We ran PET-OMat-S+D3(BJ) (machine-learned potential) on Cl4Cs2RbTl in I4/mmm (remark: doubtful: the cell and its end members may not have kept one structure) and found that its mixing energy relative to Rb3TlCl4 and Cs3TlCl4 in the I4/mmm structure is 11.05 meV/atom.